HSEsol predicts that a (100)-oriented film of Rh$_{2}$Ge (about 11 Å thick, with Co for the outermost Rh) has a density of states within about 0.2 eV of the Fermi energy of 0.360 states/eV per atom, a spin polarisation near the Fermi level of -5.18 % and a max. atomic spin moment m$_{s}$ of 2.054 μB.

DFT-PBEsol gives Sr3TaTi2O9 (P-3m1) a density of states within about 0.4 eV of the Fermi energy of 0.192 states/eV per atom.

r2SCAN+SOC gives Sr substituting for La (next to 4 Al and 4 Mg) in MgLa3Al2 (P-3m1) (1 in 18) a density of states within about 0.4 eV of the Fermi energy of 0.697 states/eV per atom.

DFT-PBEsol gives monoclinic Ni$_{2}$Pd$_{3}$Co$_{11}$ (Pm, monoclinic) a density of states within about 0.4 eV of the Fermi energy of 0.955 states/eV per atom, a spin polarisation near the Fermi level of -63.55 % and a max. atomic spin moment m$_{s}$ of 1.852 μB.

r2SCAN+D3(BJ) predicts that an isolated sheet of monoclinic Sn$_{2}$NbS$_{4}$Se$_{2}$ (C2/m, monoclinic) (1 layer) has a cleavage energy E$_{cl}$ of 0.3 J/m2.

DFT-HSE06 gives the (110) cubic Zn$_{2}$CuRu surface (Fm$\bar{3}$m, cubic) (4.2 Å film) a calculated band gap of 0.0 eV.

DFT-PBEsol gives the (010) surface of Ti6O (Cmmm) (4.1 Å film) a surface energy of 2.6 J/m2.

PBE0 gives a neutral O vacancy (site 2 of 2) in TiVO3 (R32) (40-atom cell) a calculated widest band gap in the vicinity of the Fermi level of 1.832 eV, a calculated occupied-unoccupied gap of 1.832 eV, a net spin magnetization integrated over the cell of 0.000 μB and a max. atomic spin moment m$_{s}$ of 2.382 μB.

DFT-r2SCAN predicts that orthorhombic CdMg$_{2}$Ir$_{4}$Si (Fmm2, orthorhombic) has a crystal density of 13.69 g/cc, an average nearest-neighbor distance ⟨d$_{NN}$⟩ of 2.611 Å, a mean nearest-neighbour (NN) distance of cadmium for a coordination number of 8 of 2.762 Å and a mean nearest-neighbour (NN) distance of magnesium for a coordination number of 8 of 2.667 Å.

DFT (LDA) gives a 2D form of Bi₂Sb₂SeSTe₄ an E$_{vac}$ − E$_{VBM}$ of 5.4 eV.

DFT-PBEsol predicts that the (100) surface of Ag4Al5 (I4/mmm) (17.1 Å film) has a surface energy of 1.0 J/m2.

r2SCAN+D3(BJ) predicts that Te$_{Br}$ (site 1 of 2) in triclinic SbBrCl$_{3}$ (P1, triclinic) (1 in 6) has a net spin magnetization integrated over the cell of 1 μB and a max. atomic spin moment m$_{s}$ of 0.378 μB.

DFT-r2SCAN gives N$_{i}^{0}$ in tetragonal TiScP (P4/nmm, tetragonal) (48-atom cell) a density of states within about 0.4 eV of the Fermi energy of 0.710 states/eV per atom.

MS-B86bl predicts that tetragonal Pt$_{5}$Co$_{3}$Fe$_{2}$ (P4/mmm, tetragonal) has a density of states within about 0.4 eV of the Fermi energy of 0.732 states/eV per atom, a spin polarisation near the Fermi level of -43.52 % and a max. atomic spin moment m$_{s}$ of 3.098 μB.

DFT-HSE06 predicts that rhombohedral Nb$_{2}$O$_{3}$ (niobium(III) oxide) (R$\bar{3}$, rhombohedral) has a calculated direct band gap of 0.733 eV.

DFT-PBEsol gives V$_{Ti}^{0}$ in tetragonal TiTa$_{2}$C$_{2}$Si (I4mm, tetragonal) (30-atom cell) a density of states within about 0.4 eV of the Fermi energy of 0.437 states/eV per atom.